[DFT (r2SCAN)] α-GeTe (R3m, No. 160), +3% uniaxial strain along [11-20] (remark: without LO-TO splitting): highest zone-center phonon frequency = 153 cm-1; vs experiment: unstrained GeTe (rhombohedral, R3m): highest zone-centre phonon = 122 cm⁻¹ (A1 mode, Raman)
[DFT (r2SCAN)] CoAlGe (P4/nmm), -1% biaxial strain in the (110) plane: strain normal to the (110) plane = 0.736 %
[PET-MAD-S 1.6 (machine-learned potential)] cubic AlAgCsFrCl6 (F-43m, No. 216) (remark: without LO-TO splitting): highest zone-center phonon frequency = 300 cm-1
[DFT (PBEsol)] rhombohedral GaBiF6 (R-3, No. 148): volume = 15.3 Å³/atom
[hybrid DFT (HSE06)] monoclinic In2Ag2SeS3 (C2, No. 5), +1.5% biaxial strain in the (001) plane, other dimensions held: calculated smallest direct gap = 1.347 eV, energy relative to the unstrained cell = 4.093 meV/atom, mean in-plane stress, positive in tension = 1.649 GPa
[SevenNet-0 (machine-learned potential)] trigonal Fe5ZrO3 (P31m, No. 157): volume = 13.3 Å³/atom
[PBE0-1/3] trigonal AlBP2 (P3m1, No. 156): calculated band gap = 2.36 eV
[rev-vdW-DF2] hexagonal GaBNAs (P-6m2, No. 187), at 1 GPa: lowest optical phonon at the zone centre (negative if imaginary) = 33.56 cm⁻¹